amorphous SiO₂ surface with 4.1 OH groups per nm², band of the bend of OH bonded to Si (mixed with the Si-O stretch of OH bonded to Si; motion of the slab's own bonds; the 4th highest in wavenumber of 4 such; one mode per cell) at the reacting site before the step O-H* + SiMe2(NMe2)2 → O-SiMe(NMe2)2* + CH4, 1.5 nm² cell / rev-vdW-DF2 (remark: not checked against measurements; one small patch, and a learned potential made the glass; less sure, as it couples to atoms that were held) / integrated IR absorption intensity per cell, polarised along the surface normal 15 km/mol
Si (001) (2×1 phase, H-capped elsewhere), band of the symmetric Ge-H stretch of GeH3 bonded to Ge (one mode per cell) at the reacting site before the step GeH3* → GeH* + H2(g) (at the two atoms of one dimer (Ge-GeH3 and Ge-H)), 2.4 nm² cell / PBEsol (remark: not checked against measurements) / integrated IR absorption intensity per cell, polarised along the surface normal 28 km/mol